DFT results

According to PBE0-D3(BJ), the gas-phase reaction Ti(SiH3)Cl3 → TiCl3 + SiH3 has a Ti-Si bond length to the leaving ligand in the reactant of 2.555 Å, a total Mayer-Wiberg bond order to the leaving ligand of 0.93, a relaxed stretching force constant of the bond being broken of 119 N/m, an atoms-in-molecules (AIM) charge on the leaving ligand in the reactant of -0.09 e and an electronic dissociation energy to unrelaxed fragments of 173 kJ mol⁻¹.
According to PBE0-D3(BJ), the gas-phase reaction Ti(SiMe3)(OMe)3 → Ti(OMe)3 + SiMe3 has a Ti-Si bond length to the leaving ligand in the reactant of 2.571 Å, a total Mayer-Wiberg bond order to the leaving ligand of 0.83, a relaxed stretching force constant of the bond being broken of 112 N/m, an atoms-in-molecules (AIM) charge on the leaving ligand in the reactant of -0.22 e and an electronic dissociation energy to unrelaxed fragments of 211 kJ mol⁻¹.
According to PBE0-D3(BJ), the gas-phase reaction Ti(SiH3)(OMe)3 → Ti(OMe)3 + SiH3 has a Ti-Si bond length to the leaving ligand in the reactant of 2.580 Å, a total Mayer-Wiberg bond order to the leaving ligand of 0.87, a relaxed stretching force constant of the bond being broken of 111 N/m, an atoms-in-molecules (AIM) charge on the leaving ligand in the reactant of -0.35 e and an electronic dissociation energy to unrelaxed fragments of 226 kJ mol⁻¹.